[PBE+U] CsTl2VF6 (space group R-3): formation energy = -2.75 eV/atom
[rSCAN] TaSiC2 (space group P6_3mc) (remark: doubtful: it includes the strain energy of another functional's geometry): formation energy = 0.00 eV/atom